Computed values

Q: What does harmonic transition-state theory on r²SCAN+rVV10//rev-vdW-DF2 give for loss of the cyclic C(CHCH<sub>3</sub>)CHCHCHCHCH ligand from adsorbed Ru(cyclo-C(CHCH<sub>3</sub>)CHCHCHCHCH) to the Ru(0001) surface, leaving Ru* (remark: the same calculation in rev-vdW-DF2 missed its lab check on barriers; an adsorbate's ring lies on the surface, and has nearly left its metal)?
A: The log10 of the forward rate coefficient in s⁻¹ at 200 °C is 8.1, the log10 of the forward rate coefficient in s⁻¹ at 300 °C is 8.8 and the log10 of the forward rate coefficient in s⁻¹ at 400 °C is 9.4.

Task: estimate the harmonic transition-state theory on r²SCAN+rVV10//rev-vdW-DF2 result for the reaction Rh(cod)(Cp)* → Rh(cod)* + (Cp)* on Rh(211) precovered with 7.3 CO per nm² (1.78 nm² cell, cod: 1,5-cyclooctadiene) (remark: the same calculation in rev-vdW-DF2 missed its lab check on clean surfaces' barriers; an adsorbate's ring lies on the surface, and has nearly left its metal; the slab's lower magnetic state isn't used; may be too fast, as any rise to the separated fragments isn't counted).
Answer: log10 of the forward rate coefficient in s⁻¹ at 200 °C 11.4, log10 of the forward rate coefficient in s⁻¹ at 300 °C 11.6 and log10 of the forward rate coefficient in s⁻¹ at 400 °C 11.7

Q: What does harmonic transition-state theory on optB88-vdW//rev-vdW-DF2 give for the reaction Mo((CH3)3CN)2(N(CH3)2)2* → Mo(CH3C(CH2)(CH3)N)((CH3)3CN)(N(CH3)2)2* + H* on Si-terminated Mo5Si3(110) (remark: the same calculation in rev-vdW-DF2 missed its lab check on barriers; the barrier may be too low, as DFT didn't follow the whole path)?
A: The log10 of the forward rate coefficient in s⁻¹ at 200 °C is 1.3, the log10 of the forward rate coefficient in s⁻¹ at 300 °C is 3.2, the log10 of the forward rate coefficient in s⁻¹ at 400 °C is 4.6, the log10 of the backward rate constant in site⁻¹ s⁻¹ at 300 °C and unit coverages is 3.2 and the log10 of the reaction probability per incident gas molecule at 300 °C is 0.0.

Task: estimate the harmonic transition-state theory on rev-vdW-DF2 result for the reaction Pt(C2H4)F5* → PtF5* + C2H4* on Pt(111) (remark: this method missed its lab check on barriers).
Answer: log10 of the forward rate coefficient in s⁻¹ at 200 °C 0.6, log10 of the forward rate coefficient in s⁻¹ at 300 °C 3.2, log10 of the forward rate coefficient in s⁻¹ at 400 °C 5.0 and log10 of the backward rate constant in site⁻¹ s⁻¹ at 300 °C and unit coverages -0.7

Task: estimate the harmonic transition-state theory on optB88-vdW//rev-vdW-DF2 result for the surface reaction CH<sub>3</sub>CCH_ads → CH<sub>2</sub>CCH_ads + H_ads on RuAl(110), Al/Ru termination (remark: the same calculation in rev-vdW-DF2 missed its lab check on barriers).
Answer: log10 of the forward rate coefficient in s⁻¹ at 200 °C 4.1, log10 of the forward rate coefficient in s⁻¹ at 300 °C 5.6, log10 of the forward rate coefficient in s⁻¹ at 400 °C 6.7, log10 of the backward rate constant in site⁻¹ s⁻¹ at 300 °C and unit coverages 8.0 and log10 of the reaction probability per incident gas molecule at 300 °C 0.0

Task: estimate the harmonic transition-state theory on RPBE//rev-vdW-DF2 result for the reaction Cu(P(CH3)3)(Cp)* → Cu(Cp)* + P(CH3)3* on Al-terminated θ-CuAl2(001) precovered with 2.7 CH3CH(CH2)CH3 per nm² (1.83 nm² cell) (remark: the surface itself rearranges; a bond is so stretched that an adsorbate may be little more than its pieces; the layer rearranges into a higher form than its reference, and a lower one may exist; the search may have missed a lower arrangement of the layer; may be too fast, as any rise to the separated fragments isn't counted; the reactant is unbound in this method, so this means little).
Answer: log10 of the forward rate coefficient in s⁻¹ at 200 °C 8.0, log10 of the forward rate coefficient in s⁻¹ at 300 °C 8.8 and log10 of the forward rate coefficient in s⁻¹ at 400 °C 9.4

Task: estimate the harmonic transition-state theory on r²SCAN+rVV10//rev-vdW-DF2 result for the reaction Ir(EtCp)(CO)2* → Ir(CO)2* + (EtCp)* on Ir(111) precovered with 5.6 NH per nm² (periodic surface cell of 1.61 square nanometres) (remark: the same calculation in rev-vdW-DF2 missed its lab check on clean surfaces' barriers; the layer rearranges into a higher form than its reference, and a lower one may exist; an adsorbate's ring lies on the surface, and has nearly left its metal; the layer has a lower arrangement that the search missed; the barrier may be too high, as the path starts above the reactants' lowest state; the search may have missed a lower arrangement of the layer; no saddle, and the path may rise further; may be too fast, as any rise to the separated fragments isn't counted).
Answer: log10 of the forward rate coefficient in s⁻¹ at 200 °C 3.7, log10 of the forward rate coefficient in s⁻¹ at 300 °C 5.4 and log10 of the forward rate coefficient in s⁻¹ at 400 °C 6.6

Q: What does harmonic transition-state theory on RPBE//rev-vdW-DF2 give for the reaction AlBrI3* → AlI3* + Br* on Al-terminated D023-ZrAl3(110) (remark: only an estimate, as no saddle converged; further bonds break past the saddle)?
A: The log10 of the forward rate coefficient in s⁻¹ at 200 °C is 5.4, the log10 of the forward rate coefficient in s⁻¹ at 300 °C is 6.7, the log10 of the forward rate coefficient in s⁻¹ at 400 °C is 7.5 and the log10 of the backward rate constant in site⁻¹ s⁻¹ at 300 °C and unit coverages is -2.5.

Q: What does harmonic transition-state theory on r²SCAN+rVV10//rev-vdW-DF2 give for the reaction Ni(acac)2* + H* → Ni(acac)* + Hacac* on Al-terminated NiAl(100) (Hacac: acetylacetone (enol), acac: acetylacetonate) (remark: the same calculation in rev-vdW-DF2 missed its lab check on barriers; the path may rise further; an H atom lies under the surface at this top, so a lower path may exist; the barrier may be far too high, as the path may not begin at the reactant's lowest pose; only an estimate, as no saddle converged)?
A: The log10 of the forward rate constant in site⁻¹ s⁻¹ at 200 °C and unit coverages is -15.6, the log10 of the forward rate constant in site⁻¹ s⁻¹ at 300 °C and unit coverages is -10.5, the log10 of the forward rate constant in site⁻¹ s⁻¹ at 400 °C and unit coverages is -7.0 and the log10 of the backward rate constant in site⁻¹ s⁻¹ at 300 °C and unit coverages is -8.4.

Task: estimate the harmonic transition-state theory on RPBE//rev-vdW-DF2 result for the decomposition of Si<sub>3</sub>H<sub>8</sub>* to SiH<sub>3</sub>SiH<sub>2</sub>SiH<sub>2</sub>* + H* over silicon-terminated Mo<sub>3</sub>Si(110) with preadsorbed bromine (7.4 atoms/nm²) (periodic surface cell of 1.35 square nanometres) (remark: it may split as it lands; the layer rearranges into a higher form than its reference, and a lower one may exist; only an estimate, as no saddle converged; the reactant is unbound in this method, so this means little).
Answer: log10 of the forward rate coefficient in s⁻¹ at 200 °C -10.8, log10 of the forward rate coefficient in s⁻¹ at 300 °C -7.0 and log10 of the forward rate coefficient in s⁻¹ at 400 °C -4.4

Q: What does harmonic transition-state theory on rev-vdW-DF2 give for CH<sub>3</sub>CH<sub>2</sub>I(ads) → CH<sub>3</sub>CHI(ads) + H(ads) on Mo(110) at a CO precoverage of 10.7 nm⁻² (periodic surface cell of 1.12 square nanometres) (remark: this method missed its lab check on clean surfaces' barriers)?
A: The log10 of the forward rate coefficient in s⁻¹ at 200 °C is -2.5, the log10 of the forward rate coefficient in s⁻¹ at 300 °C is 0.1, the log10 of the forward rate coefficient in s⁻¹ at 400 °C is 1.9 and the log10 of the reactive sticking probability at 300 °C, assuming no blocking by the layer is -13.6.

Task: estimate the harmonic transition-state theory on RPBE//rev-vdW-DF2 result for dissociation of adsorbed SiH<sub>3</sub>CH<sub>3</sub> into SiH<sub>2</sub>CH<sub>3</sub>* and H* on the Co/Si-terminated (100) surface of CoSi at a Cp precoverage of 1.9 nm⁻² (periodic surface cell of 1.56 square nanometres) (remark: it may split as it lands).
Answer: log10 of the forward rate coefficient in s⁻¹ at 200 °C 11.4, log10 of the forward rate coefficient in s⁻¹ at 300 °C 11.7 and log10 of the forward rate coefficient in s⁻¹ at 400 °C 11.9

Q: What does harmonic transition-state theory on r²SCAN+rVV10//rev-vdW-DF2 give for the reaction TaH3(NH3)Cp2* → TaH2(NH3)Cp2* + H* on N-terminated ε-TaN(10-11) (remark: the same calculation in rev-vdW-DF2 missed its lab check on barriers; an adsorbate's ring lies on the surface, and has nearly left its metal; a lower path, on which other bonds change too, may exist)?
A: The log10 of the forward rate coefficient in s⁻¹ at 200 °C is 8.5, the log10 of the forward rate coefficient in s⁻¹ at 300 °C is 9.3, the log10 of the forward rate coefficient in s⁻¹ at 400 °C is 9.9 and the log10 of the backward rate constant in site⁻¹ s⁻¹ at 300 °C and unit coverages is -4.2.

Task: estimate the harmonic transition-state theory on RPBE//rev-vdW-DF2 result for the reaction Pt(CH3)2(CO)2* → Pt(CH2)(CH3)(CO)2* + H* on Si-terminated PtSi(011) (axes b < a < c) precovered with 3.8 N(CH3)2 per nm² (1.58 nm² cell) (remark: may be too fast, as any rise to the separated fragments isn't counted; the reactant is unbound in this method, so this means little).
Answer: log10 of the forward rate coefficient in s⁻¹ at 200 °C 2.6, log10 of the forward rate coefficient in s⁻¹ at 300 °C 4.4 and log10 of the forward rate coefficient in s⁻¹ at 400 °C 5.7

Task: estimate the harmonic transition-state theory on RPBE//rev-vdW-DF2 result for the reaction CH3CNC(CH2)CH2* → CH2C(CH2)NCCH2* + H* on Co/Si-terminated CoSi2(110) (remark: the surface itself rearranges).
Answer: log10 of the forward rate coefficient in s⁻¹ at 200 °C 4.9, log10 of the forward rate coefficient in s⁻¹ at 300 °C 6.3 and log10 of the forward rate coefficient in s⁻¹ at 400 °C 7.2

Q: What does harmonic transition-state theory on r²SCAN+rVV10//rev-vdW-DF2 give for the reaction CH2CNHCH2* → CH2CNHCH* + H* on Ni(111) (remark: the same calculation in rev-vdW-DF2 missed its lab check on barriers)?
A: The log10 of the forward rate coefficient in s⁻¹ at 200 °C is 9.4, the log10 of the forward rate coefficient in s⁻¹ at 300 °C is 10.1, the log10 of the forward rate coefficient in s⁻¹ at 400 °C is 10.6 and the log10 of the backward rate constant in site⁻¹ s⁻¹ at 300 °C and unit coverages is 8.0.

Task: estimate the harmonic transition-state theory on optB88-vdW//rev-vdW-DF2 result for the reaction Hf(HCl)Cp(NH)Cl* → HfCp(NH)Cl* + HCl* on Hf/N-terminated HfN(100) (remark: the same calculation in rev-vdW-DF2 missed its lab check on barriers; only an estimate, as no saddle converged; a reactant or product has no intact minimum).
Answer: log10 of the forward rate coefficient in s⁻¹ at 200 °C 10.7, log10 of the forward rate coefficient in s⁻¹ at 300 °C 11.0 and log10 of the forward rate coefficient in s⁻¹ at 400 °C 11.2

Q: What does harmonic transition-state theory on optB88-vdW//rev-vdW-DF2 give for the reaction CH3CH(CH3)CH3* → CH3CH(CH2)CH3* + H* on Al-terminated γ-TiAl(110) precovered with 4.4 Al(CH3) per nm² (1.37 nm² cell) (remark: the same calculation in rev-vdW-DF2 missed its lab check on clean surfaces' barriers)?
A: The log10 of the forward rate coefficient in s⁻¹ at 200 °C is -5.6, the log10 of the forward rate coefficient in s⁻¹ at 300 °C is -2.5, the log10 of the forward rate coefficient in s⁻¹ at 400 °C is -0.4, the log10 of the backward rate constant in site⁻¹ s⁻¹ at 300 °C and unit coverages is 5.2 and the log10 of the reactive sticking probability at 300 °C, assuming no blocking by the layer is -14.2.

Task: estimate the harmonic transition-state theory on optB88-vdW//rev-vdW-DF2 result for the reaction Al(C2H5)(Cp)* → Al(Cp)* + C2H5* on Al/Cu-terminated η2-CuAl(001) (axes b < c < a) (remark: the same calculation in rev-vdW-DF2 missed its lab check on barriers).
Answer: log10 of the forward rate coefficient in s⁻¹ at 200 °C 9.4, log10 of the forward rate coefficient in s⁻¹ at 300 °C 10.2, log10 of the forward rate coefficient in s⁻¹ at 400 °C 10.7 and log10 of the backward rate constant in site⁻¹ s⁻¹ at 300 °C and unit coverages 8.1

Task: estimate the harmonic transition-state theory on r²SCAN+rVV10//rev-vdW-DF2 result for the decomposition of SiBr<sub>4</sub>* into SiBr<sub>3</sub>* and Br* over the Mo/Si-terminated (110) facet of MoSi<sub>2</sub> in its tetragonal phase (remark: the same calculation in rev-vdW-DF2 missed its lab check on barriers; the barrier may be too low, as DFT didn't follow the whole path).
Answer: log10 of the forward rate coefficient in s⁻¹ at 200 °C 8.9, log10 of the forward rate coefficient in s⁻¹ at 300 °C 9.5, log10 of the forward rate coefficient in s⁻¹ at 400 °C 9.9, log10 of the backward rate constant in site⁻¹ s⁻¹ at 300 °C and unit coverages 3.8 and log10 of the reaction probability per incident gas molecule at 300 °C 0.0

Q: What does harmonic transition-state theory on rev-vdW-DF2 give for the reaction HCHO* → HCO* + H* on Si-terminated HfSi(210) (axes b < c < a) (remark: this method missed its lab check on barriers)?
A: The log10 of the forward rate coefficient in s⁻¹ at 200 °C is 6.5, the log10 of the forward rate coefficient in s⁻¹ at 300 °C is 7.7, the log10 of the forward rate coefficient in s⁻¹ at 400 °C is 8.6, the log10 of the backward rate constant in site⁻¹ s⁻¹ at 300 °C and unit coverages is 8.4 and the log10 of the reaction probability per incident gas molecule at 300 °C is 0.0.

Task: estimate the harmonic transition-state theory on rev-vdW-DF2 result for the reaction IrF6* + Al* → IrF5* + AlF* on Al/Ir-terminated IrAl(110) precovered with 3.9 Al per nm² (periodic surface cell of 1.02 square nanometres) (remark: this method missed its lab check on clean surfaces' barriers; an adsorbed state may be short-lived; it may split as it lands; the saddle is mainly another motion than the bond's breaking; may be too fast, as any rise to the separated fragments isn't counted; further bonds break past the saddle).
Answer: log10 of the forward rate constant in site⁻¹ s⁻¹ at 200 °C and unit coverages 9.1, log10 of the forward rate constant in site⁻¹ s⁻¹ at 300 °C and unit coverages 9.8 and log10 of the forward rate constant in site⁻¹ s⁻¹ at 400 °C and unit coverages 10.2

Task: estimate the harmonic transition-state theory on RPBE//rev-vdW-DF2 result for Cl atom transfer from adsorbed Al(CH<sub>2</sub>CHCH<sub>2</sub>)Cl<sub>2</sub> to the Al-terminated Ni<sub>2</sub>Al<sub>3</sub>(10-11) surface, leaving Al(CH<sub>2</sub>CHCH<sub>2</sub>)Cl*.
Answer: log10 of the forward rate coefficient in s⁻¹ at 200 °C 11.8, log10 of the forward rate coefficient in s⁻¹ at 300 °C 12.0, log10 of the forward rate coefficient in s⁻¹ at 400 °C 12.1, log10 of the backward rate constant in site⁻¹ s⁻¹ at 300 °C and unit coverages 7.4 and log10 of the reaction probability per incident gas molecule at 300 °C 0.0

Q: What does harmonic transition-state theory on optB88-vdW//rev-vdW-DF2 give for the Langmuir–Hinshelwood step H* + Ti(CH<sub>3</sub>)Cl<sub>3</sub>* → Ti(CH<sub>3</sub>)Cl<sub>2</sub>* + HCl* over silicon-terminated C49-TiSi<sub>2</sub>(021) (a < c < b cell) (remark: the same calculation in rev-vdW-DF2 missed its lab check on barriers; an adsorbed state has a lower form, perhaps behind a barrier; only an estimate, as no saddle converged)?
A: The log10 of the forward rate constant in site⁻¹ s⁻¹ at 200 °C and unit coverages is 2.1, the log10 of the forward rate constant in site⁻¹ s⁻¹ at 300 °C and unit coverages is 4.0 and the log10 of the forward rate constant in site⁻¹ s⁻¹ at 400 °C and unit coverages is 5.2.